Calculated properties

Calculations on InSbS₃ (space group Pnma, No. 62) with r2SCAN+rVV10 yield a dω/dP of the highest-frequency phonon of -2.1 cm-1/GPa, a −∂ln ν/∂ln V for the topmost phonon mode of -0.22, a min. Grüneisen γ (modes ≥ 50 cm-1) of -0.74 and a bulk modulus of elasticity of 33 GPa.
Calculations on RbSbO₂ (space group C2/c, No. 15) with DFT (r2SCAN) yield a maximum phonon frequency of 656 cm⁻¹, a highest LO phonon frequency at Γ of 655 cm⁻¹, a mean vibrational frequency of 251 cm⁻¹, a Debye temperature θD from the average phonon frequency of 482 K, a largest gap in the phonon spectrum of 52 cm⁻¹ and a vibrational energy at 0 K of 46.7 meV/atom.
With DFT (r2SCAN), we obtain for Cu₂ZnSnS₄ (space group I4̄, No. 82) a square root of the per-axis mean-square displacement (MSD) of Cu at 298 K of 0.124 angstrom, a square root of the per-axis mean-square displacement (MSD) of Zn at 298 K of 0.107 angstrom, a square root of the per-axis mean-square displacement (MSD) of Sn at 298 K of 0.091 angstrom and a square root of the per-axis mean-square displacement (MSD) of S at 298 K of 0.094 angstrom.
Calculations on CaPdP₂O₇ (space group Imma, No. 74) with DFT (r2SCAN) (remark: without LO-TO splitting) yield a highest Γ-point phonon frequency of 1243 cm⁻¹.
Calculations on Pt₂ZrO₆ (space group P3̄1m, No. 162) with DFT (r2SCAN) yield an ε(0) of 18.
With DFT (r2SCAN), we obtain for ordered W₀.₂₅Mo₀.₇₅Se₀.₅S₁.₅ (space group P3m1, No. 156) a NLO coefficient d_powder of 6.20 pm/V, a maximum SHG coefficient d for parallel pump and harmonic polarizations of 8.96 pm/V and a Miller's rule coefficient Δ of 0.005 pm/V.
Calculations on Sr₅Cr₂N₆ (space group C2/c, No. 15) with DFT (r2SCAN) yield a F_vib(50 K) of 55 meV/atom, a F_vib(100 K) of 52 meV/atom, a F_vib(200 K) of 39 meV/atom, a F_vib(298 K) of 17 meV/atom, a F_vib(600 K) of -87 meV/atom and a F_vib(1000 K) of -282 meV/atom.
Calculations on holes in Ag₂ZnSnTe₄ (space group I4̄, No. 82) with r2SCAN + spin-orbit coupling (remark: The undoped crystal's own electrons and holes change the coefficient by 10 μV/K or more up to 10¹⁹ per cm³ at 600 K and up to 10¹⁹ at 900 K, and the second set's often at heavier doping and lower temperature too. Those values, of which some even have their sign reversed, hang on the gap, and on giving electrons and holes the same relaxation time. r2SCAN usually makes a gap too narrow. HSE06 gives these bands a gap of 0.69 eV) yield a 900 K Seebeck coefficient when doped to 1e+18 carriers per cubic centimeter of -42 uV/K, a 900 K Seebeck coefficient when doped to 1e+19 carriers per cubic centimeter of 189 uV/K, a 900 K Seebeck coefficient when doped to 1e+20 carriers per cubic centimeter of 220 uV/K and a 900 K Seebeck coefficient when doped to 1e+21 carriers per cubic centimeter of 91 uV/K.
Calculations on MgZnS2 (space group P3m1) with DFT (r2SCAN) (remark: signs depend on the cell's orientation) yield a Pockels tensor component r22 of 1.42 pm/V, a Pockels tensor component r13 of -0.37 pm/V, a Pockels tensor component r51 of -0.25 pm/V and a Pockels tensor component r33 of 0.15 pm/V.
With r2SCAN+rVV10 and r2SCAN, we obtain for 4H-SnS₂ an elastic stiffness constant C11 of 135 GPa, an elastic stiffness constant C12 of 35.8 GPa, an elastic stiffness constant C13 of 11.0 GPa, an elastic stiffness constant C33 of 28.5 GPa and an elastic stiffness constant C44 of 9.6 GPa.
With r2SCAN+rVV10, we obtain for ordered Mg₀.₅Cd₀.₅Se (space group Pmc2₁, No. 26) (absolute temperature 300 K) a frequency at 50% cumulative lattice thermal conductivity of 33 cm⁻¹ and a frequency at 90% cumulative lattice thermal conductivity of 81 cm⁻¹.
Calculations on holes in Aurivillius-phase SrBi₂Ta₂O₉ (space group Cmc2₁, No. 36) with r2SCAN + spin-orbit coupling yield a 600 K Seebeck coefficient when doped to 1e+18 carriers per cubic centimeter of 812 uV/K, a 600 K Seebeck coefficient when doped to 1e+19 carriers per cubic centimeter of 614 uV/K, a 600 K Seebeck coefficient when doped to 1e+20 carriers per cubic centimeter of 416 uV/K and a 600 K Seebeck coefficient when doped to 1e+21 carriers per cubic centimeter of 218 uV/K.